Sc4CoAu2Ga [R-3m]
functional: GGA-PBEsol
elastic constant C33: 192.5 GPa
elastic constant C44: 34.34 GPa
Poisson's ratio (Hill average): 0.348
longitudinal speed of sound in a polycrystal: 4.441 km/s
transverse speed of sound in a polycrystal: 2.143 km/s
elastic Debye temperature: 274.8 K

tetragonal BaSrPb [P4/nmm], lattice parameters set to BaCaPb values
functional: HISS
elastic constant C33: 57.91 GPa
elastic constant C44: 12.82 GPa
Poisson's ratio (Hill average): 0.285
longitudinal speed of sound in a polycrystal: 2.998 km/s
transverse speed of sound in a polycrystal: 1.643 km/s
elastic Debye temperature: 159.5 K

tetragonal Ba3ScPt4 [P4/mmm]
functional: r2SCAN meta-GGA
elastic constant C33: 125.2 GPa
elastic constant C44: 13.00 GPa
Poisson's ratio (Hill average): 0.354
longitudinal speed of sound in a polycrystal: 2.997 km/s
transverse speed of sound in a polycrystal: 1.424 km/s
elastic Debye temperature: 163.3 K

trigonal W2NbS5Te [P3m1]
functional: rVV10
elastic constant C33: 57.83 GPa
elastic constant C44: 12.24 GPa
Poisson's ratio (Hill average): 0.257

tetragonal Sc3HfCd4 [P4/mmm]
functional: r2SCAN meta-GGA
elastic constant C33: 98.48 GPa
elastic constant C44: 67.15 GPa
Poisson's ratio (Hill average): 0.310

Ba2Ag4InSn3 [P-4m2]
functional: r2SCAN meta-GGA
elastic constant C33: 80.75 GPa
elastic constant C44: 19.30 GPa
Poisson's ratio (Hill average): 0.329
longitudinal speed of sound in a polycrystal: 3.329 km/s
transverse speed of sound in a polycrystal: 1.682 km/s
elastic Debye temperature: 187.6 K

CdCN2 [R-3m]
functional: GGA-PBEsol
elastic constant C33: 265.2 GPa
elastic constant C44: 11.77 GPa
Poisson's ratio (Hill average): 0.386
longitudinal speed of sound in a polycrystal: 5.202 km/s
transverse speed of sound in a polycrystal: 2.242 km/s
elastic Debye temperature: 319.8 K

hexagonal TiTaAl [P63/mmc]
functional: WC
elastic constant C33: 339.9 GPa
elastic constant C44: 71.46 GPa
Poisson's ratio (Hill average): 0.262
longitudinal speed of sound in a polycrystal: 5.632 km/s
transverse speed of sound in a polycrystal: 3.199 km/s
elastic Debye temperature: 416.5 K

CaFeCoC2 [I-4m2]
functional: HISS
elastic constant C33: 208.4 GPa
elastic constant C44: 32.01 GPa
Poisson's ratio (Hill average): 0.251
longitudinal speed of sound in a polycrystal: 7.184 km/s
transverse speed of sound in a polycrystal: 4.140 km/s
elastic Debye temperature: 609.4 K

tetragonal Ba2SrInO [P4/mmm]
functional: GGA-PBEsol
elastic constant C33: 64.55 GPa
elastic constant C44: 26.43 GPa
Poisson's ratio (Hill average): 0.258
longitudinal speed of sound in a polycrystal: 3.521 km/s
transverse speed of sound in a polycrystal: 2.011 km/s
elastic Debye temperature: 213.4 K

tetragonal BaYSe2H [P4/mmm]
functional: HSE06 hybrid DFT
elastic constant C33: 90.68 GPa
elastic constant C44: 18.90 GPa
Poisson's ratio (Hill average): 0.248
longitudinal speed of sound in a polycrystal: 4.337 km/s
transverse speed of sound in a polycrystal: 2.510 km/s
elastic Debye temperature: 278.7 K

Ti2Co5NiAl4 [I4/mmm]
functional: GGA-PBEsol
elastic constant C33: 273.1 GPa
elastic constant C44: 111.4 GPa
Poisson's ratio (Hill average): 0.326
longitudinal speed of sound in a polycrystal: 6.685 km/s
transverse speed of sound in a polycrystal: 3.400 km/s
elastic Debye temperature: 497.7 K

tetragonal ZnAc2O4 [I4/mmm]
functional: GGA-PBEsol
elastic constant C33: 243.6 GPa
elastic constant C44: 66.15 GPa
Poisson's ratio (Hill average): 0.304
longitudinal speed of sound in a polycrystal: 4.988 km/s
transverse speed of sound in a polycrystal: 2.645 km/s
elastic Debye temperature: 360.1 K

trigonal HfZr2S6 [P-31m], lattice parameters set to HfTi2S6 values
functional: rev-vdW-DF2
elastic constant C33: 83.32 GPa
elastic constant C44: 20.32 GPa
Poisson's ratio (Hill average): 0.249

tetragonal U2CoC2 [I4/mmm]
functional: HSE06 hybrid DFT
elastic constant C33: 326.5 GPa
elastic constant C44: 10.62 GPa
Poisson's ratio (Hill average): 0.418

tetragonal Ta2VMo5 [I4/mmm]
functional: r2SCAN meta-GGA
elastic constant C33: 427.4 GPa
elastic constant C44: 79.81 GPa
Poisson's ratio (Hill average): 0.326
longitudinal speed of sound in a polycrystal: 5.682 km/s
transverse speed of sound in a polycrystal: 2.885 km/s
elastic Debye temperature: 383.3 K